Computed values

| formula | case | theory | remark | mixing energy relative to isostructural Cd2I3Cl and Cd2Br3Cl sheets [meV per atom] |
|---|---|---|---|---|
| Br3Cd4Cl2I3 | sheet | PBE+D3 | doubtful: it includes the strain energy of another functional's geometry | 0.514 |